According to r2SCAN+rVV10, chalcopyrite SnBeAs₂ (space group I4̄2d) has an elongation of the Wulff polyhedron of 1.018, a flatness of the equilibrium crystal shape of 1, a surface area fraction of the dominant form on the equilibrium crystal shape of 31 %, a surface energy weighted by Wulff facet area fractions of 1.02 J/m², a formation energy at a particle size of 5 nm of -0.082 eV/atom and a Wulff shape sphericity Ψ of 0.97.